* o-HfO2 (space group Pca21, #29), Sr_Hf-Ti_Hf associate: HSE06 (remark: the host may rearrange around Sr_Hf–Ti_Hf(0)) net magnetic moment of the defect with charge 0 0 Bohr magnetons